Calculated properties

We ran HSE06-D3(BJ)//r2SCAN+rVV10 on the etch step (*NH)(*O)SiF2 + HF(g) + H2O(g) → (*O)SiF3···*NH2 + H2O(g) (HF adding across the Si-N back bond, with H2O as the proton's relay; once the site has reacted with 1 HF) on amorphous Si<sub>2</sub>N<sub>2</sub>O terminated with 1.7 NH<sub>2</sub>, 3.4 OH and 3.4 NH groups per nm² (Si center with initial d(Si–F) = 1.58, 1.60 Å, d(Si–O) = 1.62 Å and d(Si–N) = 1.68 Å, cell area 1.18 nm²) (remark: r2SCAN+rVV10 missed its lab check on barriers; a lower path may exist; its edge-sharing tetrahedra may be unusually reactive; one patch of a glass that a learned potential made; one site of one small amorphous model; the surface is metastable, as it has a lower form) and found that its energy barrier from the adsorbed reactants to the transition state is 1.42 eV and its E<sub>TS</sub> (relative to separated reactants) is 0.19 eV.